Simulation summary

Within PBE+D3(BJ), a rhombohedral Al2 As1 Bi1(112̄0) slab in #160 (film 8.5 angstroms in thickness) (remark: doubtful: it includes the strain energy of another functional's geometry) is found to have a surface formation energy of 0.60 J m⁻². The (0001) surface of C40 TaSi2 in P6422 (6.6 Å film) was studied in vdW-DF-cx (remark: doubtful: it includes the strain energy of another functional's geometry), where its surface formation energy equals 2.73 J m⁻². Within r2SCAN meta-GGA, a wurtzite BN(112̄0) slab (film 5.1 angstroms in thickness) is found to have a surface formation energy of 2.29 J m⁻². Within GGA-PBEsol, an orthorhombic Ir1 O4 W1(100) slab in #65 (film 6.5 angstroms in thickness) is found to have a surface formation energy of 1.61 J m⁻². Within MACE-MPA-0 (machine-learned potential), a trigonal As2 Ga2 In1 Sb1(112̄0) slab in #156 (film 6.4 angstroms in thickness) is found to have a surface formation energy of 0.45 J m⁻². Within PET-OMAD-S (machine-learned potential), a tetragonal Ca1 Ge2 Pd2(100) slab in #139 (film 4.3 angstroms in thickness) is found to have a surface formation energy of 0.99 J m⁻². a tetragonal Hg2 Mg1(110) slab in #139 (film 5.5 angstroms in thickness) was studied in GGA-PBEsol (remark: doubtful: it includes the strain energy of another functional's geometry), where its surface formation energy equals 0.47 J m⁻². Within r2SCAN meta-GGA, a rhombohedral As1 Ga2 N1(112̄0) slab in #160 (film 7.3 angstroms in thickness) (remark: doubtful: it includes the strain energy of another functional's geometry) is found to have a surface formation energy of 0.28 J m⁻².